HfO2/GaN(0001), O atom (bonded to 3 Hf at 2.04 to 2.16 Å; 5.2 Å into the amorphous HfO2 from the interface at the N face (000-1) of GaN) in a stack; r2SCAN ΔSCF on HSE06 geometries (remark: atoms' shifts narrowly missed their lab check; one small model of the interface); O 1s core-electron binding energy shift (ΔCEBE), with the a-HfO2 interior average set to zero -0.42 eV
a-Al2O3 with an OH site density of 7.2 sites/nm², reaction Mo(CO)6 → Mo(CO)5* + CO at a full inhibitor layer of aniline (bound by aniline + OH* → C6H6N* + H2O; 4.5 per nm²), 10 Pa gas pressure, 1.11 nm² cell; transition-state theory on rev-vdW-DF2//r2SCAN+rVV10 (remark: not checked against measurements; from a constrained structure, not a true saddle; one patch of a glass that a learned potential made; the slab has a lower form; with estimated vibrations); log10 of the rate constant from the adsorbed state in s⁻¹ at 250 °C -63.6